Computed values

According to r2SCAN meta-GGA, Au₃PdY₂Ge₄ [P4̄m2] has a width of the hyperbolic region of 0.00 eV and an average interband dielectric loss factor ε″ over the 800–2500 nm band of 34.
According to r2SCAN meta-GGA, PtPd₅Y₆ [Cmmm] has a width of the hyperbolic region of 0.00 eV and an average interband dielectric loss factor ε″ over the 800–2500 nm band of 7.9.
According to r2SCAN+rVV10, Ag₃SrSe₃ [R3̄] has a width of the hyperbolic region of 0.00 eV and an average interband dielectric loss factor ε″ over the 800–2500 nm band of 6.5.
According to r2SCAN meta-GGA, La5Co2In [Immm] has a width of the hyperbolic region of 0.00 eV and an average interband dielectric loss factor ε″ over the 800–2500 nm band of 45.
According to r2SCAN meta-GGA, FeCeH₅ [Immm] has a width of the hyperbolic region of 0.74 eV and an average interband dielectric loss factor ε″ over the 800–2500 nm band of 3.3.
According to r2SCAN meta-GGA, Mg2InGa6 [Immm] has a width of the hyperbolic region of 0.00 eV and an average interband dielectric loss factor ε″ over the 800–2500 nm band of 49.
At the r2SCAN meta-GGA level, La2Cu2AsO2S [P4mm] shows a width of the hyperbolic region of 0.88 eV and an average interband dielectric loss factor ε″ over the 800–2500 nm band of 3.9.
According to r2SCAN meta-GGA, Al₃Nb₂Hf₂ [P6/mmm] has a width of the hyperbolic region of 0.00 eV and an average interband dielectric loss factor ε″ over the 800–2500 nm band of 47.
At the r2SCAN+rVV10 level, ZrLa₃As₄ [Cmmm] shows a width of the hyperbolic region of 0.00 eV and an average interband dielectric loss factor ε″ over the 800–2500 nm band of 3.3.
According to r2SCAN meta-GGA, Sr2Ag4In3Ga [P-4m2] has a width of the hyperbolic region of 0.00 eV and an average interband dielectric loss factor ε″ over the 800–2500 nm band of 32.
According to r2SCAN meta-GGA, YThOsGa [Amm2] has a width of the hyperbolic region of 0.00 eV and an average interband dielectric loss factor ε″ over the 800–2500 nm band of 41.
At the r2SCAN meta-GGA level, ZnRh₃Mg₄ [I4/mmm] shows a width of the hyperbolic region of 0.00 eV and an average interband dielectric loss factor ε″ over the 800–2500 nm band of 43.
At the r2SCAN meta-GGA level, ordered Ta₀.₅Nb₀.₅W [P4/mmm] shows a width of the hyperbolic region of 0.00 eV and an average interband dielectric loss factor ε″ over the 800–2500 nm band of 24.
According to r2SCAN meta-GGA, NiRuAl2 [P4/mmm] has a width of the hyperbolic region of 0.00 eV and an average interband dielectric loss factor ε″ over the 800–2500 nm band of 27.
At the r2SCAN meta-GGA level, Ga₃Ni₂Sr₃ [Cmcm] shows a width of the hyperbolic region of 0.00 eV and an average interband dielectric loss factor ε″ over the 800–2500 nm band of 37.
According to r2SCAN meta-GGA, Al₄ZnIr₃Ca₂ [P4̄m2] has a width of the hyperbolic region of 0.00 eV and an average interband dielectric loss factor ε″ over the 800–2500 nm band of 49.